Calculated properties

Off-center substitutional F on the Ir site in Ir (iridium) in #225 (supercell, N_sites = 108) was studied in DFT-r2SCAN, where its intermediate principal value of the double-force tensor equals -1.2 eV and its maximum principal value of the elastic dipole Pij equals -1.2 eV.